formula, space group, case, theory, result, measured
CoVSiO5, Cc, transition: Néel, r2SCAN+U fit to orders, Curie-Weiss temperature from energy mapping 6 K, -
NiTeO4, P21/c, transition: Néel, r2SCAN+U fit to orders, Curie-Weiss temperature from energy mapping -61 K; magnon bandwidth from energy mapping 18 meV; spin-wave velocity (total-energy mapping) 7.9 km/s, -
γ-MnO(OH), P21/c, transition: Néel, r2SCAN+U+rVV10 fit to orders, Curie-Weiss temperature from energy mapping -160 K, -
Mg₂ZnNi₃O₆, "C2/m, No. 12", transition: Curie, r2SCAN fit to orders, Curie-Weiss temperature from energy mapping -454 K; magnon bandwidth from energy mapping 194 meV; D_sw (energy-mapping method) 680 meV Å², -
KPdRhF₆, "Pmmm, No. 47", transition: Néel, r2SCAN fit to orders, Curie-Weiss temperature from energy mapping -671 K, -
Tl₂Cr₉MoS₁₆, "P-1, No. 2", transition: Curie, r2SCAN fit to orders, Curie-Weiss temperature from energy mapping -154 K, -
KVF₃, "P6₃/mmc, No. 194", transition: Néel, r2SCAN+U fit to orders, Curie-Weiss temperature from energy mapping -506 K; magnon bandwidth from energy mapping 64 meV; spin-wave velocity (total-energy mapping) 24.1 km/s, "KVF3 (cubic perovskite, Pm-3m): Curie-Weiss temperature -220 K (magnetic susceptibility)"
Li3FeO4, P2/c, transition: Néel, r2SCAN+U fit to orders, Curie-Weiss temperature from energy mapping -97 K, -
Ca₂Mn₂SbAs₃, "Imm2, No. 44", transition: Néel, r2SCAN+rVV10 fit to orders, Curie-Weiss temperature from energy mapping -2263 K; magnon bandwidth from energy mapping 178 meV; spin-wave velocity (total-energy mapping) 44.2 km/s, -
NiMnAc2O6, R-3, transition: Curie, r2SCAN+U fit to orders, Curie-Weiss temperature from energy mapping 438 K; magnon bandwidth from energy mapping 245 meV; D_sw (energy-mapping method) 191 meV Å², -
MnFeF6, C2/c, transition: Néel, r2SCAN+U fit to orders, Curie-Weiss temperature from energy mapping -182 K, -
VSiO₃, "R-3, No. 148", transition: Néel, r2SCAN fit to orders, Curie-Weiss temperature from energy mapping -2070 K; magnon bandwidth from energy mapping 337 meV; spin-wave velocity (total-energy mapping) 98.2 km/s, -